Relaxed structures from a DFT study of Ga on Si's site near the interface of amorphous SiO2 on amorphous InGaZnO4

They can include metastable forms and reference structures, such as a clean host or a free molecule. Learned potentials proposed many of the starting structures, and made any amorphous part.

A periodic cell (Ga41In40O300Si69Zn40, net moment 1 μB), relaxed in HSE06:
490
Lattice="11 11 0 -11 11 0 0 0 26.3236" pbc="T T T"
O -4.101 4.56 0.01
Si -1.672 10.069 0.078
Si 9.32 10.078 0.074
O -4.106 15.555 0.057
O -3.362 9.965 0.16
O 7.632 9.977 0.175
O 9.774 11.553 0.346
O -1.218 11.541 0.372
O 6.737 12.906 0.41
O -4.251 12.898 0.522
O 4.662 14.766 0.535
O 1.556 18.505 0.519
Zn -2.133 2.153 0.57
Zn 0.443 5.817 0.605
O 1.549 7.524 0.55
Zn -2.124 13.14 0.599
O -6.333 14.765 0.611
Zn 0.434 16.807 0.564
O 2.193 2.511 0.735
Ga -4.703 11.146 0.733
Ga 6.287 11.17 0.717
O 2.17 13.527 0.707
O -8.806 10.472 0.82
O 2.201 10.495 0.819
In -5.602 5.803 0.907
In 5.406 5.817 0.943
O -1.466 6.062 0.987
O -1.466 17.072 0.957
O -4.349 7.461 1.099
O 6.665 7.469 1.115
O -1.005 9.047 1.173
O -0.995 20.063 1.164
In -2.389 7.604 1.874
In -2.364 18.611 1.871
Ga 0.93 19.714 1.925
Zn 3.007 3.882 1.996
Ga 0.912 8.711 1.952
Zn 2.994 14.889 1.972
O -1.935 3.216 2.165
O 1.053 4.738 2.201
In -9.075 12.011 2.204
In 1.922 12.026 2.194
O -1.936 14.22 2.183
O 1.044 15.743 2.181
O -4.958 10.75 2.485
O 6.038 10.777 2.471
O 4.319 5.421 2.693
O 4.321 16.405 2.665
Zn -6.392 9.377 2.755
Zn 4.604 9.391 2.755
Ga -0.305 3.604 2.864
O -8.286 8.461 2.854
O 2.713 8.473 2.865
Ga -0.303 14.611 2.867
O -0.038 7.479 3.107
O -10.248 10.255 3.113
O 0.748 10.263 3.114
O -0.043 18.484 3.086
O -5.014 13.832 3.214
O 5.992 13.834 3.186
O 0.442 1.998 3.304
O 0.447 13.006 3.309
O -7.488 10.934 3.372
O 3.511 10.946 3.373
O 3.122 13.541 3.434
Zn 7.858 13.494 3.446
O -7.878 13.533 3.453
Zn -3.148 13.492 3.453
O 8.162 8.554 3.648
O -2.843 8.546 3.655
Zn 3.654 6.999 3.773
Zn 7.41 10.304 3.846
Ga -5.456 15.506 3.811
Ga 5.547 15.505 3.795
Zn 3.659 17.983 3.758
O -3.989 5.605 3.923
Zn 0.794 5.899 3.92
Zn -3.591 10.297 3.863
O -3.99 16.604 3.926
Zn 0.795 16.907 3.9
In -5.965 12.194 4.035
In 5.04 12.204 4.024
Ga -8.771 9.853 4.171
Ga 2.228 9.868 4.175
O -2.453 11.843 4.236
O 8.551 11.845 4.227
O -5.867 8.201 4.287
O 5.138 8.216 4.285
O -0.647 4.513 4.5
O -0.642 15.524 4.5
In -0.368 0.622 4.647
In -0.371 11.623 4.647
In -1.061 8.164 4.787
In -1.058 19.165 4.778
Zn -4.165 7.39 4.861
Zn 6.839 7.395 4.851
O 2.409 17.13 4.938
O 2.411 6.133 4.953
Ga -8.449 13.197 5.182
Ga 2.55 13.2 5.166
O -4.835 10.883 5.278
O 6.172 10.892 5.268
In -2.594 4.937 5.377
O -9.274 11.556 5.402
O 1.726 11.558 5.398
In -2.591 15.94 5.376
O -6.247 15.573 5.47
O 4.753 15.574 5.456
O -3.708 14.17 5.605
O 7.288 14.166 5.592
O -8.382 9.011 5.719
O 2.612 9.015 5.721
O -0.462 9.845 5.714
O -0.461 20.843 5.71
O -2.418 6.948 5.827
O -2.418 17.954 5.82
O -6.757 12.869 5.915
O 4.244 12.876 5.901
Zn -5.943 9.31 5.993
Zn 5.066 9.319 5.99
O 0.181 7.015 6.11
O 0.18 18.016 6.103
O -0.903 1.86 6.304
O 1.86 3.555 6.266
Zn -0.136 3.651 6.34
Ga 3.144 4.975 6.303
O -0.898 12.862 6.304
O 1.86 14.555 6.252
Zn -0.134 14.656 6.337
Ga 3.141 15.973 6.288
In -3.073 12.259 6.361
In 7.921 12.255 6.352
Ga 1.883 7.527 6.529
Ga 1.881 18.526 6.525
Ga 5.641 14.527 6.743
Ga -5.356 14.527 6.754
O -4.765 7.956 6.976
O 6.232 7.957 6.976
O -1.557 4.787 7.286
In -9.004 10.483 7.261
In 1.991 10.485 7.261
O -1.556 15.791 7.284
O 2.981 17.373 7.45
O 2.987 6.38 7.459
Ga -0.991 6.623 7.515
O -2.826 10.521 7.457
O 8.173 10.521 7.454
Ga -0.989 17.626 7.511
Zn -0.962 9.829 7.595
O -6.761 10.149 7.573
O 4.243 10.156 7.566
Ga 4.493 11.978 7.649
O -4.88 12.838 7.609
O 6.119 12.841 7.603
Zn -0.963 20.829 7.59
O -4.418 4.912 7.68
Ga -6.505 11.97 7.657
O -4.418 15.915 7.689
Ga -3.472 8.86 7.905
Ga 7.528 8.859 7.901
O -7.016 14.889 7.903
O 3.984 14.887 7.899
O 1.579 8.623 8.191
O -8.267 12.259 8.186
O 2.731 12.262 8.172
O 1.576 19.618 8.185
Zn -0.651 1.654 8.339
O -1.783 8.128 8.255
Zn -0.648 12.657 8.342
O -1.783 19.128 8.254
Zn -5.296 6.628 8.395
Zn 5.703 6.632 8.401
O -10.694 10.981 8.448
O -2.522 13.234 8.444
O 8.474 13.232 8.445
Ga 2.381 3.02 8.456
O 0.306 10.982 8.455
Ga 2.384 14.019 8.459
Ga -3.042 4.033 8.604
Ga -3.041 15.032 8.606
O 0.548 3.254 8.741
O 0.552 14.258 8.737
O 0.36 6.16 8.788
O 0.361 17.162 8.786
In 2.289 6.971 9.408
Ga -4.204 12.492 9.401
Ga 6.796 12.493 9.399
In 2.29 17.969 9.403
O -6.65 7.636 9.493
O 4.351 7.644 9.506
O -4.151 9.128 9.611
O 6.845 9.134 9.605
Ga -0.223 4.679 9.664
In -6.249 9.615 9.726
In 4.746 9.626 9.712
O -5.982 11.712 9.677
O 5.017 11.721 9.674
Ga -0.22 15.681 9.662
Zn -6.182 15.085 9.828
Zn 4.816 15.084 9.823
O -2.056 4.893 9.926
O -4.385 14.309 9.93
O 6.612 14.311 9.929
O -2.052 15.887 9.929
Zn 0.913 9.646 9.997
Zn 0.905 20.639 9.988
O -7.893 14.019 10.249
O 3.106 14.015 10.252
O -4.696 6.143 10.431
O -4.696 17.145 10.434
O 3.495 5.559 10.568
O 3.496 16.556 10.569
O -8.155 10.117 10.737
O 2.854 10.124 10.743
O -3.342 11.727 10.825
O 7.653 11.733 10.833
In -2.66 9.708 10.915
In 8.335 9.71 10.908
O -0.697 10.347 10.877
O 10.295 10.352 10.857
In -7.861 12.116 10.987
In 3.148 12.12 11.01
O 1.388 7.993 11.1
O 1.382 18.989 11.094
Ga -3.062 5.842 11.22
Ga -3.063 16.832 11.222
O 0.528 4.971 11.328
Ga -6.215 6.733 11.312
Ga 4.786 6.735 11.315
O 0.532 15.966 11.327
O -1.231 2.506 11.446
Zn 2.364 4.284 11.52
O -1.227 13.493 11.454
Zn 2.367 15.284 11.527
O -2.012 7.269 11.684
O -2.012 18.259 11.683
In -3.253 13.643 11.818
In 7.743 13.658 11.812
Ga -0.415 0.895 11.86
Ga -0.409 11.887 11.883
O 1.282 1.583 11.987
O -6.239 8.493 12.035
O 1.288 12.583 12.006
O 4.753 8.486 12.065
O -5.268 13.491 12.346
In 0.134 6.906 12.358
O 5.73 13.5 12.358
In 0.13 17.902 12.357
Zn -0.434 3.84 12.625
O -3.394 4.632 12.572
Zn -0.431 14.833 12.623
O -3.393 15.621 12.573
In -8.304 8.909 12.714
In 2.706 8.902 12.727
O -3.422 9.494 12.829
O 7.573 9.49 12.82
O -7.387 12.119 13.049
O 4.58 5.703 13.06
O 3.62 12.136 13.073
O 4.575 16.713 13.074
O 2.467 4.164 13.45
O 2.205 6.85 13.388
O 9.931 11.039 13.425
O 2.197 17.853 13.382
Zn -2.484 7.902 13.538
Ga -5.238 9.191 13.515
Ga 5.759 9.196 13.532
O -1.061 11.032 13.453
Si -5.883 12.537 13.529
Si 5.129 12.541 13.547
O 2.471 15.169 13.459
Zn -2.488 18.9 13.531
O -0.75 5.499 13.665
O -0.59 8.376 13.72
O -9.63 10.121 13.744
O 1.386 10.115 13.744
O -5.071 11.134 13.681
O 5.938 11.135 13.677
O -0.748 16.49 13.661
O -0.597 19.38 13.71
Zn -3.088 11.19 13.822
Zn 7.916 11.205 13.775
Si 3.135 5.612 13.888
In -5.032 15.224 13.886
In 5.969 15.227 13.888
Si 3.128 16.622 13.897
In 1.924 2.057 13.989
O -2.764 13.096 14.014
In 1.925 13.068 14.006
O 8.242 13.104 14.019
O -0.127 2.685 14.148
Si -0.138 9.863 14.165
O -0.129 13.681 14.152
Si -0.158 20.871 14.153
O -4.333 7.758 14.397
O 6.67 7.765 14.403
O -6.916 9.173 14.477
O 4.095 9.213 14.523
O 5.126 13.548 14.78
O -5.92 13.557 14.752
Si -1.514 2.552 14.982
Si -1.521 13.543 14.98
Si -1.228 5.461 15.206
Si -1.23 16.452 15.201
O -2.339 6.643 15.427
O -2.335 17.639 15.419
O -4.632 5.303 15.519
O 3.457 5.618 15.469
O -4.628 16.307 15.516
O 3.425 16.636 15.486
O -1.88 4.028 15.553
Si -3.988 6.731 15.62
O -1.884 15.02 15.552
Si -3.981 17.733 15.621
O -0.556 10.017 15.74
O -0.621 21.029 15.717
Si -6.937 9.623 16.047
O -8.923 12.963 15.963
O 2.102 12.994 15.979
O 0.045 5.723 16.147
Si 4.068 9.685 16.086
O 0.043 16.711 16.142
O -1.261 1.552 16.221
O -1.274 12.53 16.207
O -5.569 10.45 16.256
O 5.396 10.582 16.29
O -8.232 10.475 16.449
O -3.057 10.698 16.409
O 2.757 10.509 16.513
O 7.912 10.781 16.477
Si -1.463 10.991 16.648
Si 9.521 11.016 16.66
Si 3.631 5.097 16.999
O -4.357 7.397 17.04
O 6.667 7.413 17.04
Si 3.59 16.109 17.013
O -6.821 8.384 17.057
O 4.224 8.454 17.105
Si -8.502 11.946 17.104
Si 2.471 11.988 17.147
O -6.588 14.712 17.071
O 4.382 14.727 17.064
Si -4.451 11.118 17.181
Si 6.522 11.188 17.248
O -4.66 12.713 17.207
O 6.31 12.783 17.4
O 2.123 4.961 17.596
Si 0.62 5.532 17.628
O 2.089 15.947 17.625
Si 0.592 16.557 17.637
O 4.496 6.099 17.934
Si -5.751 7.484 17.863
Si 5.275 7.497 17.866
O -7.159 12.354 17.918
Si -5.97 13.454 17.852
Si 4.957 13.52 17.938
O 3.788 12.407 18.011
O 4.462 17.086 17.974
O -1.088 10.798 18.197
O 9.942 10.781 18.19
O -9.658 11.838 18.231
O 1.274 11.905 18.231
O 0.609 7.006 18.303
O 0.636 18.052 18.262
O -0.35 4.558 18.489
O -0.432 15.663 18.523
O -4.49 10.539 18.693
O 6.483 10.537 18.728
Si -0.102 11.781 19.034
Si -0.016 0.676 19.053
O -0.919 13.164 19.183
O -0.778 2.077 19.309
O -5.28 8.107 19.293
O 5.735 8.083 19.316
O -5.479 13.879 19.317
O 5.348 14.086 19.41
O 2.649 19.172 19.594
O 2.599 8.064 19.7
Si -0.696 14.645 19.747
Si 1.235 18.396 19.706
Si -0.548 3.591 19.762
Si 1.093 7.471 19.752
Si -5.107 9.628 19.87
Si 5.862 9.608 19.883
O 3.125 4.528 20.334
O -6.62 10.012 20.328
O 4.335 9.986 20.292
O 0.132 8.606 20.366
O -10.711 10.989 20.472
O 0.192 11.208 20.51
O 3.097 14.861 20.5
O 1.493 17.023 20.497
O 0.229 19.352 20.532
Ga -6.243 14.714 20.645
O 0.799 3.599 20.665
O -1.788 4.093 20.694
O 0.595 14.583 20.701
Si 4.693 14.816 20.673
O -1.948 15.102 20.689
O 5.024 5.577 20.809
O 1.077 6.205 20.759
O 5.166 16.36 20.834
Si -7.625 8.873 20.865
Si 3.301 8.91 20.892
Si 1.739 4.798 21.146
Si 1.785 15.564 21.091
O -4.244 9.784 21.219
O 6.709 9.774 21.238
Si 0.568 9.864 21.297
Si 0.645 20.694 21.35
O 2.145 9.738 21.648
O -6.907 7.703 21.74
O -8.781 9.606 21.723
O 4.008 7.832 21.897
Si -5.995 6.409 22.048
O 5.046 14.007 22.021
Si 4.925 6.532 22.139
Si -2.114 3.951 22.27
O 6.467 6.915 22.346
O -6.171 13.977 22.254
Si -2.233 14.934 22.273
O -4.497 6.888 22.368
O -3.534 14.027 22.521
O 7.618 13.995 22.518
O 1.957 4.79 22.727
O -0.177 9.82 22.706
O 1.9 15.763 22.684
O -0.147 20.754 22.734
O -2.091 8.017 22.821
Si -4.233 10.339 22.761
Si 6.782 10.35 22.763
O -2.117 19.002 22.826
O -4.917 11.791 22.916
O 6.121 11.82 22.897
O -0.776 3.433 23.007
O -2.426 5.392 22.993
O 8.369 10.575 23.047
Si 6.179 13.42 22.994
O -0.899 14.391 23.002
O -2.496 16.385 23.007
O -2.658 10.58 23.093
Si -4.936 13.391 23.071
Si -3.135 6.853 23.19
Si -3.177 17.855 23.196
O 4.356 16.591 23.316
O 4.373 5.656 23.396
Si -1.562 9.449 23.398
Si -1.56 20.428 23.392
O -4.878 9.291 23.785
O 6.147 9.323 23.811
Si 2.909 16.09 23.885
Si 2.939 5.099 23.953
O 5.847 13.901 24.508
Si -0.403 3.466 24.586
O -5.15 13.813 24.624
Si -0.453 14.452 24.562
O 2.358 17.368 24.729
O 0.764 2.385 24.846
O 2.99 3.729 24.819
O 2.363 6.365 24.794
O -3.421 6.894 24.794
O 0.733 13.387 24.811
O 2.965 14.722 24.766
O -3.478 17.891 24.795
O -1.301 9.378 24.982
O -1.336 20.369 24.981
O -8.159 9.106 25.077
O 2.835 9.11 25.088
O -7.992 11.947 25.108
O 2.986 11.954 25.085
O -0.129 15.951 25.138
O -0.091 4.955 25.183
O -1.845 3.198 25.313
O -1.869 14.187 25.343
Si 2.275 2.387 25.442
Si 2.245 13.395 25.412
In -2.288 5.281 25.634
In -4.806 8.452 25.608
In 6.191 8.467 25.635
In -2.316 16.274 25.626
Si 2.755 18.599 25.709
Si 2.754 7.615 25.75
Si -7.808 10.502 25.876
Si 3.185 10.519 25.868
Si 5.978 14.224 26.085
O -6.695 7.291 26.184
O 4.305 7.317 26.231
Si -5.017 14.204 26.175
O -6.197 10.324 26.296
O 4.798 10.344 26.281

A periodic cell (Ga41In40O300Si69Zn40, charge -1), relaxed in HSE06:
490
Lattice="11 11 0 -11 11 0 0 0 26.3236" pbc="T T T"
O -4.14 15.557 0.021
Si -1.675 10.08 0.074
Si 9.314 10.1 0.116
O 4.718 10.328 0.088
O -3.365 9.972 0.167
O 7.628 9.96 0.218
O -1.222 11.546 0.398
O 6.711 12.893 0.401
O 1.568 7.494 0.527
O 9.745 11.559 0.499
O -4.266 12.902 0.504
O 1.569 18.492 0.528
Zn -2.162 2.172 0.589
Zn 0.449 5.806 0.57
Zn -2.151 13.132 0.61
O -6.35 14.751 0.612
O 4.654 14.768 0.55
Zn 0.442 16.813 0.601
O 2.171 2.492 0.724
Ga -4.716 11.152 0.723
Ga 6.267 11.154 0.719
O 2.158 13.511 0.711
O -8.839 10.442 0.819
O 2.087 10.448 0.809
In -5.589 5.803 0.914
In 5.374 5.804 0.919
O -1.461 6.053 0.972
O -4.336 7.46 1.102
O 6.625 7.466 1.135
O -0.991 9.046 1.149
O -1.458 17.027 1.071
O -0.989 20.03 1.148
In -2.365 7.604 1.86
Ga 0.939 8.739 1.897
In -2.397 18.617 1.854
Ga 0.946 19.725 1.914
Zn 3.001 3.867 1.973
Zn 3.004 14.877 1.968
O -1.948 3.239 2.184
O 1.053 4.734 2.185
In -9.094 12.006 2.194
In 1.896 12.015 2.191
O -1.943 14.219 2.191
O 1.06 15.733 2.197
O -4.956 10.76 2.482
O 6.051 10.796 2.489
O 4.314 5.422 2.688
Zn -6.387 9.384 2.742
Zn 4.611 9.397 2.705
O 4.328 16.412 2.671
O -8.263 8.469 2.849
O 2.726 8.477 2.84
Ga -0.306 3.611 2.862
Ga -0.309 14.617 2.869
O -0.018 7.495 3.082
O -10.246 10.259 3.116
O 0.742 10.259 3.127
O 0.01 18.5 3.102
O -5.011 13.836 3.215
O 5.993 13.837 3.194
O 0.443 2.007 3.313
O 3.503 10.948 3.339
O 0.442 13.011 3.315
O -7.491 10.942 3.361
O -7.878 13.535 3.445
O 3.123 13.539 3.433
Zn -3.148 13.497 3.471
Zn 7.857 13.494 3.46
O -2.827 8.553 3.64
O 8.17 8.559 3.643
Zn 3.665 7.008 3.76
Ga -5.459 15.512 3.8
Ga 5.551 15.508 3.798
Zn 3.67 17.991 3.759
O -3.985 5.608 3.922
Zn 0.813 5.911 3.881
Zn -3.586 10.3 3.852
Zn 7.413 10.307 3.852
O -3.994 16.61 3.932
Zn 0.811 16.907 3.9
In -5.966 12.197 4.026
In 5.034 12.199 4.012
Ga -8.763 9.854 4.165
Ga 2.238 9.857 4.157
O -2.448 11.843 4.24
O 8.553 11.848 4.24
O -5.854 8.211 4.286
O 5.143 8.232 4.268
O -0.634 4.528 4.497
O -0.64 15.53 4.502
In -0.366 0.624 4.649
In -0.365 11.62 4.65
Zn -4.149 7.399 4.845
Zn 6.842 7.404 4.841
In -1.041 8.169 4.767
In -1.045 19.165 4.765
O 2.417 6.142 4.942
O 2.422 17.137 4.945
Ga -8.449 13.2 5.172
Ga 2.55 13.203 5.163
O -4.827 10.889 5.273
O 6.172 10.899 5.274
In -2.581 4.945 5.366
O -9.272 11.558 5.402
O 1.733 11.56 5.396
In -2.59 15.949 5.375
O -6.245 15.573 5.464
O 4.758 15.578 5.46
O -3.699 14.172 5.604
O 7.297 14.176 5.598
O -8.383 9.013 5.716
O 2.618 9.017 5.71
O -0.468 9.845 5.722
O -0.47 20.846 5.711
O -2.408 6.959 5.813
O -2.412 17.963 5.816
O -6.758 12.869 5.909
O 4.245 12.876 5.896
Zn -5.928 9.315 5.991
Zn 5.067 9.322 5.978
O 0.186 7.023 6.106
O 0.185 18.019 6.106
O -0.898 1.868 6.304
O 1.865 3.558 6.262
Zn -0.131 3.66 6.33
Ga 3.145 4.979 6.29
O -0.892 12.863 6.306
O 1.863 14.559 6.252
Zn -0.133 14.658 6.331
Ga 3.146 15.974 6.293
In -3.071 12.256 6.359
In 7.922 12.258 6.354
Ga 1.889 7.529 6.521
Ga 1.887 18.525 6.522
Ga -5.353 14.529 6.748
Ga 5.649 14.532 6.743
O -4.76 7.959 6.982
O 6.232 7.959 6.97
O -1.556 4.794 7.282
In -9.002 10.485 7.258
In 1.991 10.487 7.253
O -1.553 15.795 7.283
O 2.99 6.38 7.452
Ga -0.988 6.63 7.506
O -2.83 10.527 7.473
O 8.17 10.528 7.464
O 2.984 17.374 7.455
Ga -0.988 17.631 7.508
Zn -0.965 9.83 7.599
O -6.757 10.151 7.567
O 4.244 10.156 7.559
Ga 4.495 11.978 7.638
O -4.877 12.841 7.602
O 6.12 12.846 7.602
Zn -0.964 20.833 7.59
O -4.419 4.915 7.689
Ga -6.503 11.972 7.651
O -4.414 15.917 7.683
Ga -3.471 8.861 7.915
Ga 7.527 8.86 7.896
O -7.01 14.89 7.9
O 3.986 14.888 7.899
O 1.587 8.624 8.185
O -8.265 12.261 8.185
O 2.735 12.262 8.169
O 1.581 19.622 8.185
Zn -0.646 1.66 8.334
O -1.782 8.128 8.258
Zn -0.644 12.657 8.34
O -1.784 19.132 8.255
Zn -5.296 6.633 8.399
Zn 5.703 6.633 8.398
O -10.692 10.985 8.444
O -2.519 13.234 8.441
O 8.477 13.236 8.444
Ga 2.386 3.024 8.45
O 0.309 10.982 8.456
Ga 2.386 14.019 8.457
Ga -3.039 4.036 8.603
Ga -3.04 15.031 8.603
O 0.552 3.26 8.737
O 0.554 14.259 8.738
O 0.362 6.165 8.783
O 0.359 17.167 8.789
In 2.29 6.973 9.404
Ga -4.199 12.49 9.395
Ga 6.797 12.493 9.397
In 2.289 17.971 9.405
O -6.651 7.638 9.497
O 4.354 7.643 9.503
O -4.15 9.121 9.621
O 6.842 9.128 9.601
Ga -0.221 4.684 9.66
In -6.249 9.617 9.723
In 4.744 9.625 9.703
O -5.978 11.712 9.669
O 5.02 11.718 9.669
Ga -0.22 15.682 9.66
Zn -6.178 15.082 9.825
Zn 4.818 15.086 9.822
O -2.054 4.896 9.926
O -4.382 14.307 9.924
O 6.614 14.309 9.93
O -2.052 15.885 9.926
Zn 0.916 9.646 9.998
Zn 0.909 20.639 9.985
O -7.892 14.021 10.245
O 3.109 14.014 10.251
O -4.7 6.141 10.435
O -4.699 17.138 10.435
O 3.494 5.56 10.562
O 3.494 16.556 10.569
O -8.154 10.117 10.732
O 2.856 10.121 10.739
O 10.294 10.349 10.848
O -3.34 11.72 10.818
O 7.655 11.729 10.83
In -2.661 9.702 10.931
In 8.334 9.705 10.902
O -0.697 10.342 10.876
In -7.863 12.117 10.978
In 3.152 12.117 11.005
O 1.389 7.991 11.1
O 1.383 18.989 11.096
Ga -3.064 5.841 11.222
Ga -3.066 16.82 11.223
O 0.531 4.97 11.324
Ga -6.218 6.732 11.317
Ga 4.783 6.73 11.317
O 0.53 15.961 11.326
O -1.231 2.504 11.438
Zn 2.368 4.287 11.521
O -1.228 13.489 11.456
Zn 2.366 15.281 11.525
O -2.016 7.27 11.686
O -2.013 18.245 11.683
In -3.255 13.626 11.823
In 7.744 13.656 11.811
Ga -0.416 0.892 11.852
Ga -0.411 11.882 11.884
O 1.281 1.582 11.981
O -6.245 8.49 12.042
O 1.288 12.575 12
O 4.748 8.48 12.07
O -5.273 13.477 12.326
In 0.137 6.902 12.361
O 5.732 13.487 12.356
In 0.131 17.896 12.355
Zn -0.426 3.832 12.621
O -3.401 4.629 12.571
Zn -0.435 14.83 12.626
O -3.394 15.608 12.572
In -8.307 8.91 12.723
In 2.707 8.898 12.738
O -3.418 9.488 12.847
O 7.569 9.48 12.811
O -7.39 12.109 13.038
O 4.577 5.697 13.056
O 3.621 12.125 13.067
O 4.571 16.705 13.074
O 2.463 4.163 13.449
O 2.205 6.846 13.39
O 9.927 11.034 13.412
O 2.195 17.848 13.383
Zn -2.485 7.891 13.547
Ga -5.246 9.188 13.524
Ga 5.756 9.186 13.54
O -1.063 11.026 13.451
Si -5.886 12.529 13.514
Si 5.129 12.531 13.548
O 2.467 15.162 13.456
Zn -2.49 18.891 13.529
O -0.756 5.491 13.655
O -0.588 8.372 13.72
O -9.638 10.12 13.746
O 1.383 10.114 13.749
O -5.074 11.127 13.67
O 5.936 11.124 13.685
O -0.736 16.485 13.669
O -0.599 19.377 13.698
Zn 7.914 11.197 13.756
Si 3.137 5.608 13.897
Zn -3.092 11.177 13.861
In -5.036 15.218 13.887
In 5.966 15.219 13.888
Si 3.124 16.615 13.898
In 1.926 2.053 13.987
O -2.763 13.085 14.02
In 1.923 13.056 13.998
O 8.237 13.093 14.004
O -0.132 2.674 14.142
Si -0.167 20.867 14.149
Si -0.142 9.859 14.167
O -0.13 13.672 14.151
O -4.352 7.745 14.391
O 6.672 7.756 14.4
O -6.925 9.178 14.486
O 4.097 9.207 14.534
O -5.918 13.55 14.735
O 5.123 13.541 14.778
Si -1.521 2.539 14.974
Si -1.52 13.536 14.984
Si -1.238 5.449 15.197
Si -1.228 16.446 15.207
O -2.353 6.634 15.404
O -2.331 17.637 15.414
O -1.897 4.016 15.533
O -4.643 5.294 15.521
O 3.47 5.617 15.471
O -1.885 15.014 15.548
O -4.613 16.295 15.508
O 3.416 16.628 15.487
Si -4 6.722 15.615
Si -3.979 17.724 15.621
O -0.572 10.013 15.738
O -0.651 21.015 15.704
O -8.906 12.969 15.953
O 2.125 12.985 15.964
O 0.025 5.709 16.142
Si -6.942 9.636 16.057
Si 4.07 9.669 16.105
O -1.276 1.535 16.208
O -5.571 10.462 16.249
O -1.266 12.528 16.214
O 0.034 16.698 16.163
O 5.393 10.57 16.318
O -3.067 10.719 16.406
O -8.238 10.484 16.462
O 2.758 10.495 16.521
O 7.9 10.77 16.521
Si -1.47 10.989 16.656
Si 9.509 11.002 16.667
Si 3.622 5.084 17.009
O -4.358 7.394 17.034
O 6.666 7.4 17.036
Si 3.585 16.108 17.018
O -6.817 8.395 17.067
O 4.225 8.43 17.11
Si -8.495 11.966 17.113
Si 2.47 11.98 17.142
O -6.607 14.695 17.05
O 4.372 14.722 17.068
Si -4.465 11.137 17.188
O -4.672 12.726 17.232
Si 6.51 11.179 17.289
O 6.296 12.778 17.419
O 2.104 4.964 17.567
Si 0.597 5.514 17.629
O 2.087 15.958 17.637
Si 0.577 16.534 17.66
O 4.499 6.078 17.942
Si -5.748 7.485 17.864
Si 5.28 7.474 17.879
O -7.155 12.353 17.931
Si -5.978 13.48 17.903
Si 4.944 13.517 17.95
O 3.774 12.406 18.021
O 4.465 17.087 17.967
O -1.092 10.778 18.201
O 9.962 10.76 18.185
O -9.678 11.882 18.211
O 1.253 11.916 18.198
O 0.561 6.985 18.303
O 0.588 18.025 18.297
O -0.369 4.523 18.472
O -0.422 15.601 18.531
O -4.496 10.526 18.688
O 6.456 10.55 18.777
Si -0.027 0.7 19.042
Si -0.091 11.745 19.044
O -0.922 13.114 19.241
O -0.851 2.065 19.281
O -5.273 8.095 19.295
O 5.758 8.075 19.309
O -5.496 13.941 19.336
O 5.325 14.095 19.421
O 2.62 19.125 19.616
O 2.564 7.986 19.695
Si 1.182 18.394 19.738
Si -0.581 3.573 19.762
Si 1.06 7.386 19.773
Si -0.703 14.607 19.776
Si -5.119 9.623 19.867
Si 5.831 9.587 19.91
O 3.099 4.492 20.312
O 4.289 9.917 20.282
O -6.643 9.988 20.298
O 0.111 8.533 20.404
O -10.692 11.024 20.459
O 0.272 11.135 20.486
O 3.075 14.937 20.46
O 0.198 19.394 20.535
Ga -6.218 14.921 20.639
O 1.39 17.031 20.564
O 0.726 3.525 20.686
O -1.835 4.097 20.674
O 1.013 6.1 20.733
O 0.594 14.551 20.727
Si 4.665 14.851 20.665
O -1.951 15.092 20.699
O 5.171 16.382 20.831
Si 3.306 8.788 20.893
Si -7.641 8.858 20.862
O -5.435 16.531 20.977
Si 1.758 4.697 21.094
Si 1.754 15.569 21.108
O -4.27 9.783 21.223
O 6.648 9.746 21.288
Si 0.595 9.791 21.305
Si 0.642 20.734 21.345
O -8.787 9.605 21.719
O 2.156 9.603 21.689
O -6.914 7.706 21.754
O 4.063 7.708 21.829
O 4.97 14.053 22.032
Si -5.993 6.417 22.057
Si 5.068 6.46 22.149
O -6.184 13.958 22.182
Si -2.137 3.976 22.252
Si -2.273 14.964 22.282
O -4.498 6.895 22.381
O 7.552 14.083 22.511
O -3.533 14.021 22.566
O 1.913 4.725 22.706
O 6.411 7.144 22.747
O -0.175 9.836 22.704
O 1.911 15.734 22.701
O -0.142 20.831 22.731
O -2.098 8.041 22.82
Si -4.244 10.356 22.759
Si 6.757 10.401 22.778
O 6.108 11.88 22.806
O -4.935 11.793 22.921
O -2.066 19.047 22.876
O -0.831 3.403 23.002
O -2.402 5.421 22.991
O 8.354 10.615 23.016
Si -4.98 13.406 23.029
Si 6.133 13.467 22.975
O -0.92 14.455 23.021
O -2.543 16.426 22.983
O -2.664 10.601 23.071
Si -3.128 6.87 23.191
O 4.362 16.59 23.323
Si -3.12 17.907 23.295
O 4.369 5.592 23.369
Si -1.567 9.476 23.384
Si 9.449 9.503 23.397
O -4.866 9.299 23.795
Si 2.929 5.059 23.888
Si 2.923 16.068 23.895
O 6.11 9.546 23.96
O 5.805 13.896 24.508
Si -0.427 3.442 24.57
O -5.203 13.8 24.605
Si -0.46 14.468 24.572
O 2.354 6.334 24.749
O 2.368 17.342 24.744
O 0.734 2.357 24.84
O 2.963 3.71 24.813
O -3.413 6.9 24.797
O 0.727 13.396 24.802
O 2.975 14.698 24.777
O -3.268 17.957 24.926
O -1.312 9.412 24.971
O -1.314 20.512 24.984
O -8.161 9.085 25.078
O 2.827 9.091 25.083
O -8.022 11.923 25.111
O 2.956 11.923 25.113
O -0.115 4.932 25.169
O -0.13 15.955 25.184
O -1.864 3.176 25.319
Si 2.251 2.374 25.425
Si 2.233 13.379 25.415
O -1.863 14.184 25.368
In -2.29 5.27 25.619
In -4.795 8.448 25.608
In 6.214 8.429 25.616
Si 2.756 7.575 25.7
In -2.293 16.249 25.719
Si 2.764 18.58 25.713
Si -7.828 10.484 25.878
Si 3.137 10.484 25.896
Si -5.047 14.197 26.142
Si 5.958 14.218 26.081
O -6.684 7.283 26.187
O 4.316 7.29 26.172
O -4.11 4.55 26.321
O -6.219 10.317 26.318
